Calculated properties

* orthorhombic SnCaO3, point defect P_O (next to 2 Ca and 2 Sn), substituted fraction x = 1/24: PBEsol net spin moment of the cell 1 μB, largest spin moment on one atom 0.456 μB
* AuAgBiSe3 (P21/m), neutral Ag vacancy, 24-atom cell, from the pure elements: BEEF-vdW (remark: doubtful: it includes the strain energy of another functional's geometry) formation energy 0.0 eV
* SrTeF6 (C2/m): mBEEF calculated smallest direct gap 4.721 eV
* W2TiSi2C5 (R3m): HISS density of states within about 0.4 eV of the Fermi level 0.262 states/eV per atom
* SnIn3Ag2Cu2Ni4 (Imm2): MACE-MPA-0 (machine-learned potential) volume 18 Å³/atom
* PdPt3Fe4 (P-1): PET-OMat-S (machine-learned potential) volume 14 Å³/atom
* Cu2BeCl4 (I-42m): GFN1-xTB (tight binding) shear modulus (Hill average) 10.05 GPa, Young's modulus (Hill average) 27.44 GPa, elastic constant C11 40.93 GPa, elastic constant C12 27.21 GPa, elastic constant C13 31.77 GPa, elastic constant C33 46.41 GPa
* PtLaBN (P4/nmm): r2SCAN volume 14 Å³/atom
* GaBP2 (Pm): r2SCANh calculated widest gap near the Fermi level 1.317 eV, calculated gap between filled and empty levels 1.317 eV
* Sc3CAs (Cmcm), neutral point defect As_i, calculated in a cell of 30 atoms: PBEsol density of states within about 0.4 eV of the Fermi level 0.663 states/eV per atom
* PdRb2O2(010) (Cmc21), 11.2 Å slab: HSE06 electron affinity 1.4 eV
* YNa2KCl6 (R-3): PBEsol static dielectric constant 6
* Bi2Mg3, slab model of the (0001) surface, about 14 Å thick, with arsenic in place of the outermost bismuth: r2SCAN electron affinity 4.8 eV
* PdV7Nb (Imm2): MACE-MPA-0 (machine-learned potential) shear modulus (Hill average) 48.76 GPa, Young's modulus (Hill average) 134.2 GPa, highest zone-centre vibration of the computed cell 248.4 cm⁻¹, energy of mixing from Nb8Pd and V8Pd in the I4/mmm structure 14.62 meV/atom, Poisson's ratio (Hill average) 0.377, longitudinal speed of sound in a polycrystal 5.814 km/s
* CuCo8(001) (I4/mmm), 3.5 Å slab: HSE06 (remark: doubtful: the cells may be in different spin or electronic states, so their differences needn't come from the stated change) magnetic moment 1.8 μB/atom
* Al4Ga4Mg5 (P-1): v2-sregTM density of states within about 0.4 eV of the Fermi level 0.383 states/eV per atom
* ZrNH(110) (F-43m), 5.3 Å slab: PET-MAD-S 1.6 (machine-learned potential) surface energy 1.7 J/m2
* Ta5W4Cu (P4/mmm), (110) surface, 4.5 Å film: SOGGA (remark: doubtful: it includes the strain energy of another functional's geometry) surface energy 3.1 J/m2
* Al3Zn2NiY3(10-10) (P-62m), 12.0 Å slab: HISS (remark: doubtful: it includes the strain energy of another functional's geometry) surface energy 1.4 J/m2
* TiZr2S3Se3 (Cm), atomically thin sheet, 2 monolayers: PET-OMat-S+D3(BJ) (machine-learned potential) cleavage energy 0.5 J/m2
* Ni2Sc2Se7 (Fd-3m): r2SCAN formation energy -0.9 eV/atom
* Pd2YMg (P4/mmm): PBEsol bulk modulus 100 GPa
* Sc5PS4 (Immm), (010) surface, 10.3 Å film: HISS density of states within about 0.2 eV of the Fermi level 0.498 states/eV per atom
* AgYSe2 (P-421m): LDA (remark: doubtful: it includes the strain energy of another functional's geometry) formation energy -1.2 eV/atom